Computed values

Na2Y2O(BO3)2 (P21/c, monoclinic), at 300 K by r2SCAN meta-GGA → heat-capacity-weighted anharmonic phonon linewidth as a percentage of frequency 3.3
Ho(OH)2Cl (P21/m), at 300 K by r2SCAN+rVV10 → heat-capacity-weighted anharmonic phonon linewidth as a percentage of frequency 1.8